## Ge(100)-(2×1) with the dangling bond of each dimer atom saturated by H, band of the bend of GeH bonded to three Ge (2 modes per cell) at the reacting site before the step Ge-H* + SiMe3(NMe2) → Ge-SiMe3* + HNMe2, 1.3 nm² per periodic cell
r²SCAN+rVV10 results
remark: not checked against measurements
infrared intensity per cell for polarization perpendicular to the surface: 0.3 km/mol

## cubic boron nitride, B-site Mg, total magnetization (μB): 2 for q = +1, 1 for q = 0
r2SCAN meta-GGA results
remark: one charge would lose its carrier to a band; depends on the cell's size
mass-weighted structural difference ΔQ = (Σ mi ΔR_i²)^½ between charge states +1 and 0: 0.23 amu^½ Å
largest atomic displacement between the +1 and 0 charge states: 0.02 Å

## niobium disilicide (P6_222, hexagonal), vacancy-mediated migration of Ca, substitutional on the Si site, paired with V_Si
r2SCAN meta-GGA results
calcium Bader net charge in the minimum-energy state: 1.12 e
magnetic moment of Ca in the lowest-energy state: 0 μB
defect relaxation volume in the ground state: 9.1 Å³
d_min(Ca-Nb) in the lowest-energy configuration: 2.62 Å
d_min(Ca-Si) in the lowest-energy configuration: 2.75 Å

## the gas-phase dissociative ionization e⁻ + YH(tBu)2 → YH(tBu) + tBu⁺ + 2 e⁻
PBE0-D3(BJ)//ωB97X-D3(BJ) results
remark: not checked against measurements
thermodynamic threshold (T = 0 K): 9.08 eV

## tetragonal strontium titanium trioxide, Ti-site Al paired with a H interstitial, charge +1, spin 1/2, about C1 symmetry, nucleus: H with 1 O at 0.97 Å and 2 Sr at 2.44 to 2.46 Å, part of the defect, 2.55 Å from the atom with the most spin
DD-PBE0 on HSE06 geometries results
remark: some of the distortion may be the host's own
isotropic hyperfine constant a of the ¹H nucleus: 0.62 MHz
¹H dipolar hyperfine coupling T (A∥ = a_iso + 2T): 4.48 MHz
Voronoi spin population of the atom: -0.004 electrons

## monoclinic hafnium(IV) oxide (P2_1/c, monoclinic), O-site S paired with Hf-site Zr, charge +1, spin 1/2, on the O site with 3 Hf at a mean 2.08 Å, about C1 symmetry, nucleus: Hf with 6 O at 2.05 to 2.25 Å and 1 S at 2.43 Å, 2.43 Å from the atom with the most spin
HSE06 hybrid DFT results
remark: this charge is never the stable one
Voronoi spin population of the atom: 0.012 electrons
l = 1 component of the spin population in the atom's PAW sphere: 0.001 electrons
Nd↑ − Nd↓ in the atom's PAW sphere: 0.007 electrons

## cyclo[C(CH3)(NCH3)N(CH3)SiH2] on NiSi(010) with mixed Ni–Si termination (cell axes ordered b < a < c)
rev-vdW-DF2 results
remark: a bond is so stretched that an adsorbate may be little more than its pieces; some starts fell apart, so it may be short-lived
net Bader charge of the adsorbate: -0.88 e
ΔWF on adsorption, 1.16 nm² per adsorbate: -1.02 eV
wavenumber of the stiffest harmonic adsorbate mode: 3019 cm-1

## 4H-SiC(1-100) with an overlayer of SiO2, C atom (bonded to 4 Si at 1.89 to 1.99 Å; 3.0 Å from the defect's centre; 1.9 Å into the 4H-SiC from the interface) at a C vacancy (charge 0; 3.7 Å into the 4H-SiC from the interface) in a stack
PBEsol ΔSCF on HSE06 geometries results
remark: atoms' shifts narrowly missed their lab check; one small model of the interface
C 1s BE shift vs. the same atom without the defect: 0.17 eV
initial-state term of ΔEB(C 1s) relative to the same atom in the defect-free model: 0.38 eV
final-state contribution to the C 1s core-level shift relative to the same atom without the defect: -0.21 eV

## Si on Ga's site with added H near the interface of Al2SiO5 on GaN(0001), 3.5 Å from the Al2SiO5/Ga-face GaN(0001) interface (interface 1), on the GaN side
r2SCAN meta-GGA results
remark: one site in one model; not checked against measurements
binding energy relative to an isolated H atom with the Fermi level at the conduction band minimum of GaN (positive = bound): 0.95 eV

## the gas-phase dissociative ionization e⁻ + InMe2(NC4H8) → InMe(NC4H8) + CH3⁺ + 2 e⁻, ligand: pyrrolidino
CCSD(T)//ωB97X-D3(BJ) results
remark: not checked against measurements
thermodynamic threshold (T = 0 K): 12.56 eV

## gas-phase ligand exchange MoCp2Cl2 + AlH3 → MoHCpCl2 + AlH2Cp
ωB97M-V//ωB97X-D3(BJ) results
remark: not checked against measurements
enthalpy of reaction at 298 K: 40.4 kJ/mol
reaction free energy ΔG at 100 °C and 1 bar: 16.9 kJ/mol
reaction free energy ΔG at 200 °C and 1 bar: 11.0 kJ/mol
reaction free energy ΔG at 300 °C and 1 bar: 5.3 kJ/mol
reaction free energy ΔG at 400 °C and 1 bar: -0.4 kJ/mol

## Pb single atom + V_S(top) + V_S(bottom), nearest pair, in free-standing 1T-HfS2 monolayer
HSE06+rVV10 on r²SCAN+rVV10 geometries results
remark: not checked against measurements; assumes that the spin changes freely
penetration barrier through the sheet from the landing site: 0.91 eV

## the reaction Ir(C2H4)2(Cp)* + H* → Ir(C2H4)2* + CpH* on Ir(211) precovered with 5.5 H per nm², 1.82 nm² cell
RPBE//rev-vdW-DF2 results
remark: an adsorbate's ring lies on the surface, and has nearly left its metal; an earlier saddle may be higher
barrier height from the separately adsorbed reactants: 0.50 eV

## reaction NH* + O* → OH* + N* on Si/Ti-terminated C54-TiSi2(131) (axes a < b < c)
RPBE//rev-vdW-DF2 results
barrier height from the separately adsorbed reactants: 1.95 eV

## elemental silicon-I, substitutional Sb impurity paired with a N interstitial, most favourable atomic arrangement for each defect charge
r2SCAN meta-GGA results
ΔV_rel (q = +2, EF = EV): 19.1 Å³
relaxation volume for q = +2, EF at the CBM: 13.4 Å³
biaxial strain coefficient of the defect formation energy ((001) plane, tensile positive), lowest value over all orientations, charge state +2, Fermi energy at the valence-band edge: -228 meV/%
(dE_f/dε_∥)_max over orientations, (001) biaxial strain, tension positive, q = +2, EF = E_VBM: 17 meV/%
strain derivative of the defect formation energy for uniaxial stress along [110] (tensile strain positive), charge state +2, EF at the VBM, minimum over defect orientations: -118 meV/%
formation energy change per unit tensile strain under [110] uniaxial stress, highest value over orientations, q = +2, EF at the valence band maximum: 78 meV/%

## bare (11-20)-oriented 4H-SiC, etch step CCl4(g) → CCl3 (on 1 Si) + Cl (on 1 Si), where the CCl3 is held only through its Cl, with no bond from its C to the surface (CCl4 breaking its C-Cl bond), 1.07 nm² slab cell
HSE06-D3(BJ)//r²SCAN+rVV10 results
remark: not checked against measurements
activation energy Ea, referenced to the adsorbed state: 0.24 eV
relative energy of the transition state, with the separated reactants as zero: -0.69 eV
overall energy barrier (largest energy rise from any state to any later state): 0.24 eV

## orthorhombic Sb2Se3 (Pnma), Sn on Sb's site, on the 4c site with 5 Se neighbours at a mean 2.84 Å
r²SCAN+rVV10 results
remark: this charge state isn't settled
QTAIM charge of the Sn atom with the defect in the +1 charge state: 1.27 e
QTAIM charge of the Sn atom with the defect in the -1 charge state: 0.93 e

## α-cristobalite SiO2(101) at a hydroxyl coverage of 4.9 nm⁻² (one OH per silanol Si), reaction O-Si(SiCl3)Cl2* + H2O → O-SiCl2(OH)* + SiHCl3 (co-reactant's ligand exchange; following O-H* + Si2Cl6 → O-Si(SiCl3)Cl2* + HCl; the grafted Si is bonded to one O of the surface; SiCl3 = trichlorosilyl), A_cell = 1.63 nm²
transition-state theory on HSE06-D3(BJ)//r²SCAN+rVV10 with a ωB97M-V cluster correction results
remark: r2SCAN+rVV10 missed its lab check on barriers; a higher saddle may lie on the way; other bonds change too
log10 of the gas-surface reaction rate per available site (s⁻¹) at a reactant partial pressure of 1 Torr and 100 °C: -12.9
log10 of the gas-surface reaction rate per available site (s⁻¹) at a reactant partial pressure of 1 Torr and 200 °C: -9.8
log10 of the gas-surface reaction rate per available site (s⁻¹) at a reactant partial pressure of 1 Torr and 300 °C: -7.8
log10 of the gas-surface reaction rate per available site (s⁻¹) at a reactant partial pressure of 1 Torr and 400 °C: -6.4
log10 of the rate constant (s⁻¹) for reaction from the adsorbed state at 100 °C: -10.5
log10 of the rate constant (s⁻¹) for reaction from the adsorbed state at 200 °C: -5.7

## gaseous MnCp(CO)(NH3)⁻, quartet, in loosely held pieces, anion of: ammine(carbonyl)(cyclopentadienyl)manganese
ωB97X-D3(BJ) results
Hirshfeld charge of the manganese atom: 0.04 e
Hirshfeld ρs(Mn): 3.50

## polar Pca2₁ Hf0.5Zr0.5O2 containing Sr on 6.25% of cation sites together with compensating O-site vacancies on 3.12% of O sites, (001) film under +2% biaxial strain, one quasirandom Hf15Zr15Sr2O62 supercell, lowest of the unconstrained polarization-reversal paths found, 32 f.u. reversed
HSE06 on r²SCAN+rVV10 geometries results
remark: not checked against measurements; the path passes a structure below both polar states
switching barrier Eb: 28.9 meV per formula unit

## rhenium (P6_3/mmc, hexagonal), vacancy-mediated migration of Li, substitutional on the Re site, paired with V_Re
PBEsol on r²SCAN geometries results
remark: the same calculation in r2SCAN missed its lab check on differences between solutes
intrinsic diffusion activation energy (equilibrium vacancies): 5.05 eV
activation energy for diffusion with a frozen-in vacancy concentration: 1.56 eV

## S diffusion along the Σ7 (321)[-111] symmetric tilt grain boundary in fcc Cu
DFT (PBEsol) results
remark: the same calculation in r2SCAN missed its lab check
energy of the segregated solute minus that at its most stable site in bulk Cu: -1.02 eV

## clean ZrN(100), etch step *NH2 + *NH → *N + NH3(g) (NH3 forming from NH2 and a neighbouring NH; once the site has reacted with 3 HF), 1.36 nm² slab cell
r²SCAN+rVV10 results
remark: its electronic state is in doubt; the initial surface may have a lower form; the saddle covers only a later part of the step
ΔZPE of the barrier: -0.13 eV

## clean InP(111)A-2×2, neutral Al atom on In's site, 1.80 nm² cell
HSE06-D3(BJ)//r²SCAN+rVV10 results
remark: r2SCAN+rVV10 missed its lab check
ΔE_seg, 5th atomic layer → surface layer (< 0 if favourable): 0.34 eV
segregation energy, E(atomic layer 3) − E(atomic layer 5): -0.04 eV